## Rh2Si (Pnma)
RPBE + defect scattering theory results
remark: not checked against measurements
dilute-limit residual resistivity increase per at.% of excess Rh, off-stoichiometry accommodated by Rh antisites on the Si sublattice: 56.9 μΩ·cm